LaNi5In (#194)
functional: r2SCAN
Ni–Ni nearest-neighbor distance: 2.43 Å
first-neighbor distance r(Ni–In): 2.67 Å
first-neighbor distance r(La–Ni): 2.84 Å